Calculated properties

- 4H-SiC in P6₃mc, no. 186, vacant Si site, on the quasi-cubic site of Si, net spin 3 μB at charge -1 and 2 μB at charge -2, in a metastable form at charge -1: DD-r2SCAN (remark: the carrier changes its orbital on the way; such barriers missed their lab check, and real ones can be far lower) Marcus-theory energy barrier to electron capture, initial charge -1 0.24 eV
- monoclinic HfO₂, Re-on-Hf substitution, net spin 1 μB at charge +2 and 2 μB at charge +1: DD-r2SCAN (remark: the host also self-traps holes; such barriers missed their lab check, and real ones can be far lower) ΔEb for h⁺ capture (Marcus), initial charge state +1 0.30 eV
- wurtzite GaN, Ni-on-Ga substitution, net spin 3 μB at charge 0 and 2 μB at charge -1: r²SCAN (remark: such barriers missed their lab check, and real ones can be far lower) Marcus-theory energy barrier to electron capture, initial charge 0 0.09 eV, classical hole-capture energy barrier from the crossing of the configuration-coordinate curves, initial charge -1 0.71 eV, ΔEb for h⁺ capture (Marcus), initial charge state -1 0.61 eV
- beta-Ga2O3 in C2/m, vacancy of Ga, on the Ga site with 4 O neighbours at a mean 1.84 Å, net spin 1 μB at charge 0 and 2 μB at charge -1, in a metastable form at charge 0: HISS (remark: one charge is never the lowest (negative U); may be a broken-symmetry spin state; other motions may carry the capture; such barriers missed their lab check, and real ones can be far lower) Marcus-theory energy barrier to electron capture, initial charge 0 0.81 eV
- beta-Si₃N₄ in P6₃/m, no. 176, vacant N site complexed with a Mg-on-Si substitution, on the N site with 3 Si neighbours at a mean 1.73 Å, net spin 1 μB at charge 0 and 0 μB at charge -1: r²SCAN (remark: one charge is never the lowest (negative U); from an extrapolated curve; such barriers missed their lab check, and real ones can be far lower) Marcus-theory energy barrier to electron capture, initial charge 0 1.97 eV, classical hole-capture energy barrier from the crossing of the configuration-coordinate curves, initial charge -1 0.14 eV, ΔEb for h⁺ capture (Marcus), initial charge state -1 0.15 eV
- zinc-blende Si₀.₅Ge₀.₅ in F4̄3m, no. 216, Mn-on-Si substitution, an ordered alloy, net spin 3 μB at charge 0 and 4 μB at charge -1: r²SCAN (remark: may be a broken-symmetry spin state; such barriers missed their lab check, and real ones can be far lower) Marcus-theory energy barrier to electron capture, initial charge 0 0.76 eV, ΔEb for h⁺ capture (Marcus), initial charge state -1 0.40 eV
- diamond cubic Si in Fd3̄m, no. 227, O interstitial complexed with the vacancy, net spin 1 μB at charge +1 and 0 μB at charge 0: HSE06 (remark: a lower electronic state was found; one vibration describes it poorly; from an extrapolated curve; such barriers missed their lab check, and real ones can be far lower) ΔEb for h⁺ capture (Marcus), initial charge state 0 0.09 eV
- ordered Hf₀.₅Zr₀.₅O₂ in Pc, no. 7, vacant O site, on the O site with 2 Hf + 2 Zr neighbours at a mean 2.19 Å, net spin 1 μB at charge -1 and 0 μB at charge -2: r²SCAN (remark: one charge would lose its carrier to a band; from an extrapolated curve; such barriers missed their lab check, and real ones can be far lower) Marcus-theory energy barrier to electron capture, initial charge -1 0.16 eV
- InGaZnO4 in P2/m, Si on Ga's site next to a vacancy of O, with its cations ordered, on the O site with 2 Ga + 2 Zn neighbours at a mean 1.99 Å, net spin 1 μB at charge +2 and 0 μB at charge +1, in a metastable form at charge +2: DD-r2SCAN (remark: one charge is never the lowest (negative U); the pair isn't bound at some charges; such barriers missed their lab check, and real ones can be far lower) Marcus-theory energy barrier to electron capture, initial charge +2 0.03 eV, classical hole-capture energy barrier from the crossing of the configuration-coordinate curves, initial charge +1 0.21 eV, ΔEb for h⁺ capture (Marcus), initial charge state +1 0.20 eV
- m-ZrO₂, Hg-on-Zr substitution, net spin 1 μB at charge -1 and 0 μB at charge -2: HSE06 (remark: one charge is never the lowest (negative U); the host also self-traps holes; such barriers missed their lab check, and real ones can be far lower) ΔEb for h⁺ capture (Marcus), initial charge state -2 0.06 eV
- diamond-cubic Ge, F interstitial complexed with the vacancy, net spin 0 μB at charge +1 and 1 μB at charge 0: HSE06 (remark: the carrier changes its orbital on the way; such barriers missed their lab check, and real ones can be far lower) Marcus-theory energy barrier to electron capture, initial charge +1 0.53 eV, classical hole-capture energy barrier from the crossing of the configuration-coordinate curves, initial charge 0 0.02 eV, ΔEb for h⁺ capture (Marcus), initial charge state 0 0.01 eV
- A-type La₂O₃, vacant La site, net spin 1 μB at charge 0 and 0 μB at charge -1, in a metastable form at charge -1: r²SCAN (remark: the same atoms are lower as another defect; from an extrapolated curve; such barriers missed their lab check, and real ones can be far lower) Marcus-theory energy barrier to electron capture, initial charge 0 1.79 eV